F/NH-terminated amorphous Si₃N₄ (4.3 F nm⁻², 4.3 NH nm⁻²), reaction Ru(EtCp)2 → Ru(EtCp)* + EtCp* (opening one of the surface's Si-N bonds; Ru(EtCp)2 = bis(ethylcyclopentadienyl)ruthenium), 1.16 nm² cell, gas at 10 Pa
functional: transition-state theory on optB88-vdW//r2SCAN+rVV10
remark: r2SCAN+rVV10 missed its lab check on sticking probabilities; crowded by its periodic images; its edge-sharing tetrahedra may be unusually reactive; one patch of a glass that a learned potential made; the product can fall back, so it assumes a further step that takes 1 s; the slab has a lower form; with estimated vibrations
log10(r_net / s⁻¹) per site at 150 °C, competing reactions neglected: -29.8
log10(r_net / s⁻¹) per site at 250 °C, competing reactions neglected: -26.7
log10(r_net / s⁻¹) per site at 350 °C, competing reactions neglected: -24.6
log10(r_net / s⁻¹) per site at 450 °C, competing reactions neglected: -23.1